DFT results

At the r²SCAN+rVV10 level, the etch reaction AlF3(s) + HCl(g) → AlF2Cl(g) + HF(g) of bulk AlF3 (space group R-3c) shows a ΔE_rxn per atom removed (overall reaction) of 3.64 eV.
At the r²SCAN+rVV10 level, the reaction Al* + 3 F* + 2 SiBr4(g) → Al vacancy + AlFBr2(g) + 2 SiFBr3(g) at a top Al atom (originally bonded to 3 F and 3 O) on fluorinated α-Al2O3(0001), with 10.2 F per nm² (in a rebuilt form of the surface, 1.37 nm² cell) (remark: this method missed its lab check on which materials etch; the starting site has a lower form; the surface has many rebuilt forms, and lower ones may exist) shows a ΔE_rxn per atom removed (overall reaction) of 4.07 eV.
At the RPBE//r²SCAN+rVV10 level, the etch reaction NiO(s) + 2 HCl(g) + 2 NMe3(g) → NiCl2(NMe3)2(g) + H2O(g) of NiO bulk (space group Fm-3m) (remark: only r2SCAN+rVV10 has a lab check's verdict) shows a ΔE_rxn per atom removed (overall reaction) of -1.53 eV.
According to rev-vdW-DF2//r²SCAN+rVV10, the etch reaction ZrF4(s) + 4 HBr(g) → ZrBr4(g) + 4 HF(g) of bulk ZrF4 (space group C2/c) (remark: only r2SCAN+rVV10 has a lab check's verdict) has a ΔE_rxn per atom removed (overall reaction) of 2.74 eV.
According to HSE06-D3(BJ)//r²SCAN+rVV10, the reaction Li* + F* + 2 pyridine(g) → Li vacancy + LiF(py)2(g) (py = pyridine) at a top Li atom (originally bonded to 5 F) on LiF(100) surface (1.18 nm² supercell) (remark: not checked against measurements) has a ΔE_rxn per atom removed (overall reaction) of 2.43 eV.
At the r²SCAN+rVV10 level, the reaction Ga* + 3 F* + 3 SiCl4(g) → Ga vacancy + GaCl3(g) + 3 SiFCl3(g) at a top Ga atom (originally bonded to 5 F) on amorphous GaF3 (1.39 nm² cell) (remark: this method missed its lab check on which materials etch; one site of one small amorphous model) shows a ΔE_rxn per atom removed (overall reaction) of 0.33 eV.
According to r²SCAN+rVV10, the reaction Y* + 3 F* + 2 C2H6(g) → Y vacancy + YF(C2H5)2(g) + 2 HF(g) at a top Y atom (originally bonded to 8 F) on YF3(010) surface (1.66 nm² supercell) (remark: this method missed its lab check on which materials etch) has a ΔE_rxn per atom removed (overall reaction) of 11.98 eV.
According to RPBE//r²SCAN+rVV10, the etch reaction MgF2(s) + 2 CH4(g) → Mg(CH3)2(g) + 2 HF(g) of MgF2 bulk (space group P42/mnm) (remark: only r2SCAN+rVV10 has a lab check's verdict) has a ΔE_rxn per atom removed (overall reaction) of 7.09 eV.
At the ωB97M-V//r²SCAN+rVV10 level, the reaction Zr* + 4 F* + HCl(g) → Zr vacancy + ZrF3Cl(g) + HF(g) at a top Zr atom (originally bonded to 6 F) on β-ZrF4 (100) facet (1.54 nm² supercell) (remark: r2SCAN+rVV10 missed its lab check on which materials etch) shows a ΔE_rxn per atom removed (overall reaction) of 3.71 eV.
According to rev-vdW-DF2//r²SCAN+rVV10, the reaction Hf* + 4 F* + 3 HI(g) → Hf vacancy + HfFI3(g) + 3 HF(g) at a top Hf atom (originally bonded to 6 F) on amorphous HfF4 (1.39 nm² cell) (remark: r2SCAN+rVV10 missed its lab check on which materials etch; one site of one small amorphous model) has a ΔE_rxn per atom removed (overall reaction) of 3.31 eV.
At the RPBE//r²SCAN+rVV10 level, the reaction Co* + 2 Cl* + 2 CO(g) → Co vacancy + CoCl2(CO)2(g) at a top Co atom (originally bonded to 5 Cl) on CoCl2(10-14) surface (1.49 nm² supercell) (remark: not checked against measurements; another spin state is close in energy) shows a ΔE_rxn per atom removed (overall reaction) of -0.79 eV.
According to ωB97M-V//r²SCAN+rVV10, the reaction Hf* + 4 F* + 3 Sn(acac)2(g) → Hf vacancy + HfF(acac)3(g) + 3 SnF(acac)(g) at a top Hf atom (originally bonded to 5 F and 1 O) on amorphous HfO2 with 6.7 F per nm² (1.19 nm² cell) (remark: r2SCAN+rVV10 missed its lab check on which materials etch; one patch of a glass that a learned potential made; the surface is metastable, as it has a lower form) has a ΔE_rxn per atom removed (overall reaction) of 3.49 eV.